InPbF4 (P-1, No. 2) | DFT (r2SCAN) | In 5p orbital occupancy per atom: 0.5 | occupied In 5p band center relative to the valence band maximum: -4.67 eV | F 2p orbital occupancy per atom: 5.6 | occupied F 2p band center relative to the valence band maximum: -4.04 eV
W2O8P (P212121, No. 19) | r2SCAN+U | W 5d orbital occupancy per atom: 3.1 | occupied W 5d band center relative to the Fermi level: -6.40 eV | P 3p orbital occupancy per atom: 1.0 | occupied P 3p band center relative to the Fermi level: -7.74 eV | O 2p orbital occupancy per atom: 4.9 | occupied O 2p band center relative to the Fermi level: -5.32 eV
BaLaO2Cl (P4mm) | r2SCAN+rVV10 | O 2p orbital occupancy per atom: 5.0 | occupied O 2p band center relative to the valence band maximum: -0.80 eV | Cl 3p orbital occupancy per atom: 5.6 | occupied Cl 3p band center relative to the valence band maximum: -2.72 eV
SnCu2Y5 (I4/mcm, No. 140) | DFT (r2SCAN) | Y 4d orbital occupancy per atom: 2.1 | occupied Y 4d band center relative to the Fermi level: -1.47 eV | Cu 3d orbital occupancy per atom: 9.7 | occupied Cu 3d band center relative to the Fermi level: -3.25 eV | Sn 5s orbital occupancy per atom: 1.3 | occupied Sn 5s band center relative to the Fermi level: -7.54 eV
In3Au8Sr3 (C2/m, No. 12) | DFT (r2SCAN) | Au 5d orbital occupancy per atom: 9.7 | occupied Au 5d band center relative to the Fermi level: -4.63 eV | In 5s orbital occupancy per atom: 1.4 | occupied In 5s band center relative to the Fermi level: -5.78 eV | In 5p orbital occupancy per atom: 2.5 | occupied In 5p band center relative to the Fermi level: -3.09 eV
SbOCl (P21/c, No. 14) | DFT (r2SCAN) | Cl 3p orbital occupancy per atom: 5.5 | occupied Cl 3p band center relative to the valence band maximum: -1.86 eV
NASICON-type KSn2P3O12 | DFT (r2SCAN) | K 3p orbital occupancy per atom: 6.0 | occupied K 3p band center relative to the valence band maximum: -10.53 eV | Sn 5s orbital occupancy per atom: 0.6 | occupied Sn 5s band center relative to the valence band maximum: -8.05 eV | Sn 5p orbital occupancy per atom: 0.9 | occupied Sn 5p band center relative to the valence band maximum: -5.48 eV
ZnHg2Tl3F9 (P-3m1, No. 164) | DFT (r2SCAN) | Zn 3d orbital occupancy per atom: 9.9 | occupied Zn 3d band center relative to the valence band maximum: -3.47 eV | F 2p orbital occupancy per atom: 5.7 | occupied F 2p band center relative to the valence band maximum: -2.91 eV